| crystal | space group | system | theory | mean atomic volume [Å^3/atom] |
|---|---|---|---|---|
| Al5PAs4 | I-4 | -4.5% biaxial strain in the (001) plane | GGA-PBEsol | 21.3 |